NbHfSr2O6 in P4/mmm; GGA-PBE; cell volume per atom: 14 A^3/atom
KRe2S6 in Fd-3m, at 8 GPa; optB88-vdW; calculated electronic band gap: 0.0 eV
YScFe4 in F-43m, -1.5% biaxial strain in the (001) plane; PBE+rVV10L; DOS within ~0.2 eV of EF: 0.805 states/eV per atom; degree of spin polarisation around EF: 10.17 %; highest spin moment of any atom: 1.604 μ_B
Sc2O2S in I4/mmm; HSE; calculated electronic band gap: 2.6 eV
Sr2TiFeO6 in Fm-3m, +3% uniaxial strain along [110]; SCAN (remark: doubtful: the run may have ended in a false, metastable or unconverged electronic or spin state); DOS within ~0.2 eV of EF: 0.293 states/eV per atom; degree of spin polarisation around EF: -16.75 %; highest spin moment of any atom: 2.376 μ_B
CdLaLiP2 in Pmmm; AM05; VRH shear modulus G: 41.31 GPa; modulus of elasticity (Hill average): 103.7 GPa; polycrystalline Poisson's ratio ν (Hill average): 0.255; longitudinal wave speed cL in a polycrystal: 4.773 km s⁻¹; transverse elastic wave velocity in the polycrystal: 2.738 km s⁻¹; elastic Debye temperature θD: 337.6 K
PbSiGe6 in Amm2, +1.6% strain applied along the [010] axis; GGA-PBE; d_max from Si to its first coordination shell: 2.545 angstrom; mean transverse strain ε_trans: -0.370 %
WMgSr2O6 in I4/m, (001)-plane biaxial strain: -2%; PET-OMAD-S (machine-learned potential); cell volume per atom: 12 A^3/atom